DFT results

Within r²SCAN, LaPtNi3Pd intermetallic (space group #74) (remark: doubtful: the cell and its end members may not have kept one structure) is found to have a LaPtPd4–LaPtNi4 mixing energy (Cmmm endmembers as reference) of 33.86 meV/atom.